| compound | space group | case | functional | remark | surface energy [J m-2] | experiment |
|---|---|---|---|---|---|---|
| Ba<sub>2</sub>BiGa<sub>11</sub>O<sub>20</sub> (22-1) surface | Cm, monoclinic | - | r²SCAN | - | 1.27 | - |
| Cu<sub>4</sub>ZnAl<sub>5</sub> (11-20) surface | P-3m1, trigonal | - | r²SCAN | - | 1.17 | - |
| LaSbO4 | P21/c | (001) surface | r2SCAN+rVV10 | - | 1.38 | - |
| α-AlO(OH) | - | (100) face | r²SCAN | - | 0.74 | AlO(OH) (boehmite, Cmcm): mean surface energy = 0.5 J/m² (surface enthalpy) |
| SrLaNi8B2 | P6/mmm | (20-21) surface, no spin | PBEsol | - | 1.89 | - |
| Sc<sub>2</sub>IrGa<sub>8</sub> (101) surface | P4/mmm, tetragonal | - | r²SCAN | - | 1.12 | - |
| La2Ir2Si | C2/c | (11-1) surface | r²SCAN | - | 0.98 | - |
| Ta<sub>7</sub>Nb (114) surface | I4/mmm, tetragonal | - | r²SCAN | - | 2.53 | - |
| half-Heusler GdPdBi (110) surface | - | - | r²SCAN | - | 1.10 | - |
| La<sub>6</sub>WO<sub>12</sub> (3-1-21) surface | R-3, rhombohedral | - | r²SCAN | - | 0.71 | - |
| BaBS3 | P1 | (110) surface | r2SCAN+rVV10 | - | 0.43 | - |
| hatchite (TlAgPbAs<sub>2</sub>S<sub>5</sub>) | - | (221) face | r²SCAN | - | 0.21 | - |
| Na3LaO3 | Pm-3m | (110) surface | r2SCAN+rVV10 | - | 0.84 | - |
| Ni<sub>5</sub>SiB (102) surface | P4/nbm, tetragonal | treated as non-magnetic | r²SCAN | - | 2.33 | - |
| Ca4Ag3Zn | Pmm2 | (103) surface | r²SCAN | - | 0.68 | - |
| Bi<sub>4</sub>InTe<sub>7</sub> (0001) surface | P-3m1, trigonal | - | r2SCAN+rVV10 | - | 0.16 | - |
| Eu<sub>11</sub>Zn<sub>6</sub>Sb<sub>12</sub> (20-1) surface | C2/m, monoclinic | - | r2SCAN+rVV10 | - | 0.58 | - |
| ThGe2 | Cmmm | (111) surface | PBEsol | - | 1.12 | - |
| InF<sub>3</sub> (100) surface | Cmcm, orthorhombic | - | r²SCAN | - | 0.54 | - |
| RbTlSe<sub>3</sub> (100) surface | P2<sub>1</sub>/c, monoclinic | - | r²SCAN | perhaps lowered by a distortion | 0.10 | - |
| Fe<sub>5</sub>Ni (110) surface | Cmmm, orthorhombic | - | r²SCAN | - | 2.60 | - |
| GdPdIn (101) surface | Pnma, orthorhombic | - | r²SCAN | - | 1.19 | - |
| ZrMoMn | Cmcm | (021) surface | r²SCAN | - | 2.30 | - |
| VSCl (201) surface | C2/m, monoclinic | - | r2SCAN+rVV10 | - | 0.31 | - |
| Sc<sub>6</sub>Pd<sub>7</sub>Al<sub>16</sub> (311) surface | Fm-3m, cubic | - | r2SCAN+rVV10 | - | 1.75 | - |
| K4ZnAs2 | R-3m | (0001) surface | r2SCAN+rVV10 | - | 0.22 | - |
| YAl<sub>3</sub>N<sub>4</sub> (010) surface | Cm, monoclinic | - | LDA | - | 1.36 | - |
| Co<sub>3</sub>Si (10-10) surface | P6<sub>3</sub>/mmc, hexagonal | - | r²SCAN | - | 1.77 | - |
| rhombohedral double perovskite Ba<sub>2</sub>BiTaO<sub>6</sub> (10-14) surface | - | - | r2SCAN+rVV10 | perhaps lowered by a distortion | 0.76 | - |
| Mg7HgZn16S24 | Pm | (11-1) surface | r²SCAN | - | 0.50 | - |
| Bi2MoO6 | Aea2 | (011) surface | r²SCAN | - | 0.61 | - |
| Sc<sub>2</sub>ZrN<sub>2</sub> (103) surface | Immm, orthorhombic | - | r²SCAN | - | 1.51 | - |